First-principles data

| Compound | System | Method | Remark | IIR per cell (E ⊥ surface) [km/mol] |
|---|---|---|---|---|
| (101) surface of α-cristobalite SiO₂ with 4.9 Q³ silanols/nm² | band of the Si-O stretch of OH bonded to Si (mixed with the bend of OH bonded to Si; motion of the slab's own bonds; 5 modes per cell) at the reacting site before the step O-H* + Ru(EtCp)(dmpd) → O-Ru(dmpd)* + EtCpH (dmpd = 2,4-dimethylpentadienyl), cell covering 1.6 square nanometres | r2SCAN+rVV10 | not checked against measurements | 370 |